First-principles data

Within DFT-PBEsol, rhombohedral C1 Si3 [R3m, No. 160] is found to have a mass density of 2.798 g/cm^3, a mean nearest-neighbor separation of 2.014 angstrom, a cell length a of 3.327 angstrom, a c-axis lattice parameter of 17.88 angstrom and a C-site bond length averaged over the 4 nearest neighbours of 1.974 angstrom.
cubic Ni2 Sn1 Ti1 [Fm-3m, No. 225] was studied in DFT-r2SCAN, where its mass density equals 8.431 g/cm^3, its mean nearest-neighbor separation equals 2.629 angstrom, its cell length a equals 6.071 angstrom and its Sn-site bond length averaged over the 8 nearest neighbours equals 2.629 angstrom. Measurements on Ni2 Sn1 Ti1 (Fm-3m) find a density of 8.35 g/cm³ (AlCu2Mn type, powder, X-ray density) and a = 6.09 Å (L2_1).
Within DFT-PBEsol, hexagonal Co3 Ga1 Nb2 [P6_3/mmc, No. 194] is found to have a mass density of 9.286 g/cm^3, a mean nearest-neighbor separation of 2.471 angstrom, a cell length a of 4.853 angstrom, a c-axis lattice parameter of 7.580 angstrom and a Ga-site bond length averaged over the 6 nearest neighbours of 2.388 angstrom.
Within DFT-PBE, tetragonal Pb1 S6 Ti2 Zr1 [P4/mmm, No. 123] is found to have a mass density of 4.804 g/cm^3, a mean nearest-neighbor separation of 2.540 angstrom, a cell length a of 4.499 angstrom, a c-axis lattice parameter of 10.02 angstrom and a Zr-site bond length averaged over the 12 nearest neighbours of 2.986 angstrom.
Within DFT-PBE, AlN [P63/mmc] is found to have a mass density of 3.952 g/cm^3, a mean nearest-neighbor separation of 2.051 angstrom, a cell length a of 2.855 angstrom, a c-axis lattice parameter of 4.881 angstrom and a shortest Al–X distance (X any atom) of 2.051 angstrom. Experimentally, AlN (P63mc) has a density of 3.257 g/cm³.
MnSe2 [Pa-3] was studied in DFT (LDA), where its mass density equals 7.458 g/cm^3, its mean nearest-neighbor separation equals 2.376 angstrom, its cell length a equals 5.745 angstrom and its Mn-site bond length averaged over the 6 nearest neighbours equals 2.376 angstrom.
trigonal Re1 S1 Se3 W1 [P3m1, No. 156] was studied in PBE+D3(BJ), where its mass density equals 9.271 g/cm^3, its mean nearest-neighbor separation equals 2.483 angstrom, its cell length a equals 3.254 angstrom, its c-axis lattice parameter equals 12.48 angstrom and its W-site bond length averaged over the 6 nearest neighbours equals 2.533 angstrom.
Within DFT-PBEsol, orthorhombic As1 Cl1 Cu1 Li1 [Pmmn, No. 59] is found to have a mass density of 4.003 g/cm^3, a mean nearest-neighbor separation of 2.362 angstrom, a cell length a of 3.997 angstrom, a lattice parameter b of 4.671 angstrom, a c-axis lattice parameter of 8.038 angstrom and a Cu-site bond length averaged over the 7 nearest neighbours of 2.616 angstrom.
Within DFT-PBE, trigonal Mg2 Se3 Sn1 [P-3m1, No. 164] is found to have a mass density of 4.786 g/cm^3, a mean nearest-neighbor separation of 2.819 angstrom, a cell length a of 4.024 angstrom, a c-axis lattice parameter of 9.999 angstrom and a Mg-site bond length averaged over the 6 nearest neighbours of 2.788 angstrom.
Li6PtPb2 [P-62m] was studied in DFT-PBEsol, where its mass density equals 6.686 g/cm^3, its mean nearest-neighbor separation equals 2.704 angstrom, its cell length a equals 7.751 angstrom, its c-axis lattice parameter equals 3.108 angstrom and its Pt-site bond length averaged over the 11 nearest neighbours equals 2.724 angstrom.
orthorhombic Al8 Cu2 Pt1 Rh1 [C222, No. 21] was studied in DFT-PBE, where its mass density equals 5.731 g/cm^3, its mean nearest-neighbor separation equals 2.560 angstrom, its cell length a equals 4.988 angstrom, its lattice parameter b equals 8.664 angstrom, its c-axis lattice parameter equals 8.595 angstrom and its Rh-site bond length averaged over the 10 nearest neighbours equals 2.570 angstrom.
monoclinic Re2 S7 Se1 V2 [Pm, No. 6] was studied in PBE+D3(BJ), where its mass density equals 6.448 g/cm^3, its mean nearest-neighbor separation equals 2.370 angstrom, its cell length a equals 5.498 angstrom, its lattice parameter b equals 3.105 angstrom, its c-axis lattice parameter equals 11.73 angstrom and its lattice parameter β (conventional cell) equals 90.10 degrees.
Within DFT-PBE, monoclinic lithium bismuthate [C2/c, No. 15] is found to have a mass density of 6.153 g/cm^3, a mean nearest-neighbor separation of 2.108 angstrom, a cell length a of 5.955 angstrom, a lattice parameter b of 9.345 angstrom, a c-axis lattice parameter of 10.29 angstrom and a lattice parameter β (conventional cell) of 95.84 degrees.
tetragonal Mn1 O6 Pb2 Ti1 [P4/mmm, No. 123] was studied in DFT (LDA), where its mass density equals 9.038 g/cm^3, its mean nearest-neighbor separation equals 2.048 angstrom, its cell length a equals 3.847 angstrom, its c-axis lattice parameter equals 7.613 angstrom and its Mn-site bond length averaged over the 6 nearest neighbours equals 1.897 angstrom.
V3S4Se2 [P-3m1] was studied in PBE+D3(BJ), where its mass density equals 4.777 g/cm^3, its mean nearest-neighbor separation equals 2.364 angstrom, its cell length a equals 3.196 angstrom, its c-axis lattice parameter equals 17.26 angstrom and its V-site bond length averaged over the 6 nearest neighbours equals 2.380 angstrom.
Within DFT-PBE, monoclinic Cd1 O8 Sn1 W2 [P2, No. 3] is found to have a mass density of 7.248 g/cm^3, a mean nearest-neighbor separation of 1.932 angstrom, a cell length a of 5.159 angstrom, a lattice parameter b of 6.183 angstrom, a c-axis lattice parameter of 5.220 angstrom and a lattice parameter β (conventional cell) of 90.64 degrees.